First-principles data

1. Mg4PdZn (C2/m): revTPSS DOS near EF (about ±0.2 eV) 0.279 states/eV per atom